First-principles data

With DFT (LDA), we obtain for TaSeS (R-3m) (m/n superlattice, m = 4, n = 4) an electronic DOS in a window of about ±0.4 eV centered on the Fermi energy of 0.494 states/eV per atom.

With DFT-PBEsol, we obtain for Mg4NiPdAl2 (P-3m1) (m/n superlattice, m = 2, n = 2) an average volume per atom of 17.2 Å3/atom.

With vdW-DF3-opt1, we obtain for La2AgAuIn6 (P4mm) (m/n superlattice, m = 2, n = 2) an average volume per atom of 25.0 Å3/atom.

With DFT-r2SCAN, we obtain for LaAuO2 (P63/mmc) (remark: doubtful) a directionally averaged hole effective mass (harmonic mean) of 1.417 m_0.

With DFT-PBEsol, we obtain for K2ScInO4 (P-6m2) (2 + 2 superlattice) a CBM effective mass of 0.49 m_0.

Calculations on Hg2ZnCdS4 (Pm) (2 + 2 superlattice) with DFT-r2SCAN yield a CBM effective mass of 0.09 m_0.

Calculations on Ba2Zn (I4/mmm) with r2SCAN+D4 yield an electronic DOS in a window of about ±0.4 eV centered on the Fermi energy of 0.931 states/eV per atom.

Calculations on SrY2Se4 (P2/m) with DFT-HSE06 yield a calculated bandgap of 2.11 eV.

With DFT-HSE06, we obtain for Y2CuAgO4 (P-6m2) (1 + 1 superlattice) a mass density of 5.392 g/cm³, a nearest-neighbor distance averaged over all atoms of 2.026 Å, a cell parameter a of 3.513 Å, a unit cell dimension c of 11.91 Å, a mean interatomic distance between copper and its 2 nearest neighbouring atoms of 1.825 Å and a mean interatomic distance between silver and its 2 nearest neighbouring atoms of 2.060 Å.

With PET-MAD-S 1.6 (machine-learned potential), we obtain for ZrTl3Cd3 (R-3m) (m/n superlattice, m = 1, n = 1) a Voigt–Reuss–Hill shear modulus of 24.25 GPa, a modulus of elasticity (Hill average) of 62.19 GPa, a maximum zone-centre vibrational frequency of the computational cell of 160.1 cm^-1, a Poisson's ratio (Voigt–Reuss–Hill average) of 0.282, a longitudinal acoustic velocity (polycrystalline average) of 2.857 km s⁻¹ and a polycrystalline transverse sound velocity of 1.574 km s⁻¹.

Calculations on ordered Mg0.5Zn0.25Cd0.25S0.25Se0.75 (Cm) (m/n superlattice, m = 1, n = 1) with PET-OMAD-S (machine-learned potential) yield a θD^el of 228.0 K.

With GAM, we obtain for ScGaGeTe (P2/m) (m/n superlattice, m = 1, n = 1) an electronic DOS in a window of about ±0.4 eV centered on the Fermi energy of 0.458 states/eV per atom.

Calculations on Ag4PtAu (P-3m1) (m/n superlattice, m = 1, n = 1) with DFT-HSE06 yield an electronic DOS in a window of about ±0.4 eV centered on the Fermi energy of 0.250 states/eV per atom.

Calculations on Nb3Ti2Mo2 (R-3m) with r2SCAN+D3(BJ) yield a calculated bandgap of 0.00 eV.

With DFT (LDA), we obtain for SrAt2 (P-3m1) a calculated bandgap of 2.65 eV.

With DFT-HSE06, we obtain for HfTiCr4 (F-43m) (1 + 1 superlattice) a θD^el of 399.9 K.

With DFT-PBEsol, we obtain for SrCu2O2 (I41/amd) an average volume per atom of 14.3 Å3/atom.

Calculations on Hg2BiSbAs2 (Pm) (m/n superlattice, m = 1, n = 1) with DFT-PBEsol yield a calculated bandgap of 0.00 eV.

With DFT-PBEsol, we obtain for MnCrB2 (I-4m2) (m/n superlattice, m = 1, n = 1) a calculated bandgap of 0.00 eV.

With DFT (LDA), we obtain for ordered Y3Hf0.5Ti0.5O (P4/mmm) (m/n superlattice, m = 1, n = 1) (remark: doubtful: it includes the strain energy of another functional's geometry) a formation energy from the elements of -1.22 eV per atom.

With PET-OMat-S (machine-learned potential), we obtain for LaYRh2In4 (Amm2) (m/n superlattice, m = 1, n = 1) a formation energy from the elements of -0.64 eV per atom.

Calculations on B2AsP (P-4m2) (m/n superlattice, m = 1, n = 1) with GFN1-xTB (tight binding) yield an average volume per atom of 12.5 Å3/atom.

Calculations on YZn2Al2 (P4/nmm) with DFT-PBEsol yield a formation energy from the elements of -0.39 eV per atom.

Calculations on MoFePt2 (P4/mmm) with DFT (LDA) yield a C13 of 198.4 GPa, a C33 of 431.6 GPa, a C44 of 170.6 GPa, a maximum zone-centre vibrational frequency of the computational cell of 266.1 cm^-1, a highest spin moment of any atom of 2.787 μ_B and a mL (most magnetic element) of 0.068 μ_B.